Q: What does r²SCAN ΔSCF on r²SCAN+rVV10 geometries give for a surface Pt atom (bonded to 9 Pt, and to Ga of the adsorbate; level with the adsorbate-free surface's top heavy atom; one of 3 alike) beside the adsorbed product of the step GaMe3 → GaMe2* + Me* on bare Pt(111) surface (adsorbate coverage of 0.94 per nm²) (remark: its lab check passed, but had no case like this; the program warned about the relaxation's electronic state; the product may have lower forms)?
A: The binding energy of the Pt 4f7/2 photoemission line (zero at the Fermi level, calibrated using one measured line) is 70.90 eV, the Pt 4f7/2 binding energy shift relative to the substrate peak is -0.17 eV, the Pt 4f7/2 BE shift from the substrate line (initial-state part only) is -0.38 eV and the final-state contribution to the Pt 4f7/2 core-level shift relative to the substrate peak is 0.21 eV.

Q: What does RPBE ΔSCF on r²SCAN+rVV10 geometries give for a Pt atom (in C8H13Pt; bonded to 7 C) of the adsorbed product of the step Pt(MeCp)Me3 → Pt(MeCp)Me2* + Me* on bare Rh(111) surface (adsorbate coverage of 1.01 per nm²) (remark: its lab check passed, but had no case like this; its calibration, in a metal, may not carry over; the product may have lower forms; a charge-transfer final state, so the main line may lie higher; about the mean of a spin-split line; less sure for a transition metal in a compound)?
A: The binding energy of the Pt 4f7/2 photoemission line (zero at the Fermi level, calibrated using one measured line) is 71.44 eV.